Calculations on monoclinic ordered WSe$_{1.75}$Te$_{0.25}$ (space group #6) (+0.8% (001) biaxial strain) with PET-OMat-S+D3(BJ) (machine-learned potential) yield a V/N of 20.9 Å³ per atom.
With r2SCAN, we obtain for cubic K$_2$CuSbCl$_6$ (space group #225) a V/N of 26.7 Å³ per atom.